amorphous Ge₀.₁₈As₀.₂₇S₀.₅₅ by r2SCAN+D3 (remark: a learned potential made the glass) -> energy of formation -0.158 eV atom⁻¹
amorphous Ge₀.₁₁₅Si₀.₂As₀.₂₄Se₀.₄₄₅ by r2SCAN+D3 (remark: a learned potential made the glass) -> energy of formation -0.171 eV atom⁻¹
amorphous Ge₀.₀₇As₀.₁₉Sb₀.₀₇S₀.₆₇ by r2SCAN+D3 (remark: a learned potential made the glass) -> energy of formation -0.115 eV atom⁻¹
amorphous Al₀.₅Mg₀.₃₆Si₀.₁₄O₁.₃₉ by DFT (r2SCAN) (remark: a learned potential made the glass) -> energy of formation -3.014 eV atom⁻¹